Within DFT (PBE), tetragonal C2Co4MnP (I4/mcm) is found to have a formation enthalpy of 0.13 eV atom⁻¹.